Computed values

1. β-Ge3N4: M05-2X calculated bandgap energy 7.13 eV
2. Si3Ge7 [R3m], +2% biaxial strain in the (0001) plane, other dimensions held: HSE06 calculated bandgap energy 0.76 eV
3. MgTa2C [R-3m]: MS0 calculated bandgap energy 0.00 eV
4. rhombohedral Mg2Cd2BeTe5 [R3m]: HSE06 calculated bandgap energy 2.28 eV
5. monoclinic ordered Sc0.25In0.25Al0.5N [P2/m]: PBEsol calculated bandgap energy 1.81 eV
6. monoclinic NaLi2TaO4 [C2/m]: B1WC calculated bandgap energy 4.57 eV
7. tetragonal GaAl2BN4 [I-4], at p = 9 GPa: TM calculated bandgap energy 3.07 eV
8. tetragonal MgAg2SnTe4 [P-42m]: PBEsol calculated bandgap energy 0.00 eV